Calculated properties

a single Mg adatom on W(100) / transition-state theory on PBEsol with r²SCAN+rVV10's prefactor (remark: the same calculation in r2SCAN+rVV10 missed its lab check on barriers) / hop frequency per pathway in the second easiest direction at 25 °C 7.6 s⁻¹ / hop frequency per pathway in the second easiest direction at 100 °C 1900 s⁻¹ / hop frequency per pathway in the second easiest direction at 250 °C 1.1e+06 s⁻¹ / hop frequency per pathway in the second easiest direction at 400 °C 3.6e+07 s⁻¹